Calculated properties

| compound | system | method | remark | intensity-weighted harmonic frequency ΣI_iω_i/ΣI_i [cm⁻¹] |
|---|---|---|---|---|
| low-cristobalite SiO2(101) (single-silanol coverage: 4.9 nm⁻²) | band of the C-C stretch of CH bonded to two C and Ru (mixed with the bend of CH bonded to two C and Ru; the lower in wavenumber of 2 such; 2 modes per cell) at the reacting site before the step O-Ru(EtCp)* + N2H4 → O-Ru(NHNH2)* + EtCpH (earlier: Ru(EtCp)(dmpd) binds at O-H and loses dmpd as Hdmpd; dmpd = 2,4-dimethylpentadienyl), slab model with a cell area of 1.6 nm² | GGA-PBEsol | such values missed their lab check in r2SCAN+rVV10; another conformer than in r2SCAN+rVV10 | 1359 |